Simulation summary

Na4Bi3MnSe8 (R-3m) / r2SCAN+rVV10 / volume per atom: 25 Å3/atom
TlGeSbSe3 (P21/m, No. 11) / r2SCAN+rVV10 / volume per atom: 27 Å3/atom
rubidium manganese molybdenum nitride Rb2MnMoN4 (C2, No. 5) / r2SCAN / volume per atom: 18 Å3/atom
sodium silver bromide NaAg2Br4 (Imma, No. 74) / r2SCAN+rVV10 / volume per atom: 25 Å3/atom